HSE06 on r²SCAN geometries run on a-Ga-Zn-O (cation ratio Ga:Zn = 1:2), O atom (bonded to 1 Ga and 3 Zn; 2.46 Å from the defect) at an O vacancy (charge 0; the missing O was bonded to 1 Ga and 2 Zn; nearest metals Ga at 1.5 Å, Zn at 1.5 Å, Zn at 1.9 Å, Ga at 3.0 Å and Zn at 3.3 Å) (remark: such values missed their lab check; a learned potential made the glass) finished: ¹⁷O quadrupole coupling constant (C_Q) = -3.12 MHz
LAK on r²SCAN geometries run on a-In-Ga-O (cation ratio In:Ga = 2:1), O atom (of a hydroxyl; neighbours In at 2.19 Å (which has 6 O), In at 2.23 Å (6 O), Ga at 2.24 Å (6 O); H at 0.981 Å; 0.98 Å from the defect) at interstitial H (charge -1; as a hydroxyl; nearest metals Ga at 2.6 Å, In at 2.7 Å, In at 2.7 Å, In at 2.8 Å and Ga at 3.0 Å) (remark: such values missed their lab check; a learned potential made the glass; it may ionize in a larger cell; metals trap two of the electrons, and in HSE06 such forms are almost never as stable as charge +1) finished: ¹⁷O quadrupole coupling constant (C_Q) = -6.08 MHz, asymmetry η_Q of the quadrupole coupling tensor = 0.64
HSE06 on r²SCAN geometries run on amorphous Ga-Zn oxide (Ga:Zn = 5:1), O atom (bonded to 3 Ga; 2.92 Å from the defect) at an O vacancy holding one H (charge +1; as H on metal; the missing O was bonded to 2 Ga and 1 Zn; nearest metals Ga at 1.6 Å, Zn at 2.3 Å, Ga at 2.8 Å, Ga at 2.8 Å and Ga at 3.2 Å) (remark: such values missed their lab check; a learned potential made the glass) finished: ¹⁷O quadrupole coupling constant (C_Q) = 6.03 MHz
DFT-r2SCAN run on non-crystalline InGaZnO4 formed by cooling at 3 kelvin per picosecond, O atom (bonded to 1 In, 1 Ga and 2 Zn; 3.15 Å from the defect) at an O vacancy holding one H (charge -1; as H on metal; the missing O was bonded to 2 Ga and 2 Zn; nearest metals Ga at 1.6 Å, Zn at 1.7 Å, Zn at 2.0 Å, Ga at 2.5 Å and Zn at 3.4 Å) (remark: such values missed their lab check; a learned potential made the glass; it may ionize in a larger cell; metals trap two of the electrons, and in HSE06 such forms are almost never as stable as charge +1) finished: ¹⁷O quadrupole coupling constant (C_Q) = -2.83 MHz, asymmetry η_Q of the quadrupole coupling tensor = 0.51
DFT-r2SCAN run on a-Ga-Zn-O (cation ratio Ga:Zn = 2:1), O atom (bonded to 1 Ga and 2 Zn; 3.52 Å from the defect) at an O vacancy with one H 2.2 Å away (charge -1; as H on metal; the missing O was bonded to 2 Ga and 1 Zn; the metals nearest to the vacant site are Ga at 1.2 Å, Zn at 1.9 Å, Ga at 2.4 Å, Ga at 2.7 Å and Zn at 3.1 Å) (remark: such values missed their lab check; a learned potential made the glass; metals trap two of the electrons; the sign means little, as η is near 1) finished: ¹⁷O quadrupole coupling constant (C_Q) = -3.59 MHz, asymmetry η_Q of the quadrupole coupling tensor = 0.97
DFT-r2SCAN run on amorphous In-Ga oxide (In:Ga = 1:5), O atom (bonded to 3 Ga; 3.60 Å from the defect) at interstitial H (charge +1; as a hydroxyl; nearest metals Ga at 2.4 Å, Ga at 2.5 Å, Ga at 2.7 Å, Ga at 2.7 Å and In at 3.5 Å) (remark: such values missed their lab check; a learned potential made the glass; includes a lasting rearrangement of the glass) finished: ¹⁷O quadrupole coupling constant (C_Q) = 7.04 MHz, asymmetry η_Q of the quadrupole coupling tensor = 0.42
DFT-r2SCAN run on amorphous phase of In-Ga-Zn-O with 1:4:1 cation stoichiometry, O atom (bonded to 4 Ga; 3.91 Å from the defect) at an O vacancy holding two H (charge +2; as one H on metal and a hydroxyl; the missing O was bonded to 2 Ga and 1 Zn; nearest metals Ga at 1.9 Å, Ga at 2.2 Å, Zn at 2.6 Å, Ga at 3.0 Å and Ga at 3.6 Å) (remark: such values missed their lab check; a learned potential made the glass) finished: ¹⁷O quadrupole coupling constant (C_Q) = 1.60 MHz, asymmetry η_Q of the quadrupole coupling tensor = 0.34
r²SCAN with semicore states run on amorphous In-Ga-Zn oxide (In:Ga:Zn = 1:2:1), O atom (bonded to 1 In, 1 Ga and 1 Zn at 1.84 to 2.15 Å), defect-free, quenched sample 6 (remark: such values missed their lab check; a learned potential made the glass) finished: ¹⁷O quadrupole coupling constant (C_Q) = 4.71 MHz
LAK on r²SCAN geometries run on amorphous phase of In-Ga-Zn-O with 1:3:2 cation stoichiometry, O atom (bonded to 1 Ga and 3 Zn; 3.45 Å from the defect) at an O vacancy (charge +2; the missing O was bonded to 2 Ga and 1 Zn; nearest metals Ga at 2.0 Å, Zn at 2.2 Å, Ga at 2.2 Å, Ga at 2.9 Å and Ga at 2.9 Å) (remark: such values missed their lab check; a learned potential made the glass) finished: ¹⁷O quadrupole coupling constant (C_Q) = 4.33 MHz
DFT-r2SCAN run on amorphous In-Zn oxide (In:Zn = 2:1), O atom (bonded to 4 In; 2.77 Å from the defect) at interstitial H (charge -1; as H on metal; nearest metals In at 1.8 Å, Zn at 2.2 Å, Zn at 2.5 Å, In at 2.7 Å and In at 3.0 Å) (remark: such values missed their lab check; a learned potential made the glass; usually not the lowest form at this charge; includes a lasting rearrangement of the glass) finished: ¹⁷O quadrupole coupling constant (C_Q) = 2.17 MHz, asymmetry η_Q of the quadrupole coupling tensor = 0.47
LAK on r²SCAN geometries run on amorphous phase of In-Ga-Zn-O with 2:1:3 cation stoichiometry, O atom (bonded to 2 Ga and 1 Zn; to 1 Ga and 2 Zn without the defect; 2.76 Å from the defect) at interstitial H (charge -1; as H on metal; nearest metals Ga at 1.6 Å, Zn at 1.9 Å, Zn at 3.1 Å, In at 3.2 Å and In at 3.3 Å) (remark: such values missed their lab check; a learned potential made the glass; usually not the lowest form at this charge; includes a lasting rearrangement of the glass) finished: ¹⁷O quadrupole coupling constant (C_Q) = 5.13 MHz
DFT-r2SCAN run on a-In-Ga-O (cation ratio In:Ga = 1:1), O atom (bonded to 3 Ga; 2.72 Å from the defect) at an O vacancy with one H 3.7 Å away (charge -1; as H on metal; the missing O was bonded to 1 In and 2 Ga; the metals nearest to the vacant site are In at 1.5 Å, In at 2.0 Å, In at 2.4 Å, In at 3.3 Å and Ga at 3.3 Å) (remark: such values missed their lab check; a learned potential made the glass; it may ionize in a larger cell; metals trap two of the electrons, and in HSE06 such forms are almost never as stable as charge +1) finished: ¹⁷O quadrupole coupling constant (C_Q) = 5.66 MHz, asymmetry η_Q of the quadrupole coupling tensor = 0.49
LAK on r²SCAN geometries run on amorphous In-Ga-Zn oxide (In:Ga:Zn = 3:2:1), O atom (bonded to 2 Ga and 1 Zn; 3.86 Å from the defect) at interstitial H (charge -1; as H on metal; nearest metals Zn at 1.7 Å, Zn at 1.8 Å, Ga at 3.1 Å, Zn at 3.1 Å and Ga at 3.2 Å) (remark: such values missed their lab check; a learned potential made the glass; usually not the lowest form at this charge) finished: ¹⁷O quadrupole coupling constant (C_Q) = 4.68 MHz
LAK on r²SCAN geometries run on amorphous In-Ga oxide (In:Ga = 1:2), O atom (bonded to 1 In and 2 Ga; 3.78 Å from the defect) at interstitial H (charge +1; as a hydroxyl; nearest metals Ga at 2.2 Å, Ga at 2.4 Å, Ga at 2.7 Å, Ga at 2.7 Å and Ga at 2.8 Å) (remark: such values missed their lab check; a learned potential made the glass; includes a lasting rearrangement of the glass) finished: ¹⁷O quadrupole coupling constant (C_Q) = 4.07 MHz
DFT-r2SCAN run on amorphous phase of In-Ga-Zn-O with 5:1:6 cation stoichiometry, O atom (bonded to 1 In, 1 Ga and 1 Zn; 3.69 Å from the defect) at interstitial H (charge -1; as H on metal; nearest metals Zn at 1.6 Å, Zn at 1.7 Å, In at 3.1 Å, In at 3.4 Å and Zn at 3.4 Å) (remark: such values missed their lab check; a learned potential made the glass; usually not the lowest form at this charge; includes a lasting rearrangement of the glass) finished: ¹⁷O quadrupole coupling constant (C_Q) = 4.27 MHz, asymmetry η_Q of the quadrupole coupling tensor = 0.70